Formula & System & Method & Remark & Energy relative to the average O site (charge +2) [eV] \\
\hline
low-density amorphous InGaZnO4 (4.75 g/cm³) with an O vacancy & mean over O sites whose first shell is 3 In + 1 Ga & r²SCAN & a learned potential made the glass; not checked against measurements & 0.02 \\